First-principles data

With TASK, we obtain for the oxygen vacancy near the interface between amorphous Al₂O₃ and SnO(001) (2.8 Å from interface 2 on the SnO side, site with 4 Sn neighbors) (remark: one site in one model; one charge is only metastable; not converged with the cell's size; the same calculation in HSE06 missed its lab check) a transition level above valence band of SnO (+2/+1) of -0.15 eV.